{"compound": "gas-phase cleavage of AlH(OH)2⁺ into AlH(OH) and OH with charge retention on OH", "method": "ωB97M-V//ωB97X-D3(BJ)", "remark": "not checked against measurements; a structure keeps a stray imaginary mode", "dissociation energy at 0 K [eV]": 7.86}
{"compound": "TaH2 + O⁺ dissociation channel of isolated Ta(O)H2⁺", "method": "ωB97M-V//ωB97X-D3(BJ)", "remark": "not checked against measurements; a ground state's spin is unsure", "dissociation energy at 0 K [eV]": 14.01}
{"compound": "the gas-phase dissociation GaCl2(Me-amd)⁺ → GaCl2⁺ + Me-amd", "system": "Me-amd: N,N'-dimethylacetamidinato", "method": "ωB97M-V//ωB97X-D3(BJ)", "remark": "not checked against measurements", "dissociation energy at 0 K [eV]": 4.01}
{"compound": "the gas-phase dissociation Ga(NMe2)3⁺ → Ga(NMe2)2 + NMe2⁺", "method": "ωB97M-V//ωB97X-D3(BJ)", "remark": "not checked against measurements; a ground state's spin is unsure; the ion is taken intact, though it has a lower isomer", "dissociation energy at 0 K [eV]": 4.66}